Simulation summary

| crystal | symmetry | theory | mean Bader charge on rubidium atoms [e] | mean Bader charge on potassium atoms [e] | mean Bader charge on cerium atoms [e] | mean Bader charge on bromine atoms [e] |
|---|---|---|---|---|---|---|
| RbKCeBr6 | P-31c | r²SCAN+rVV10 | 0.86 | 0.86 | 2.06 | -0.63 |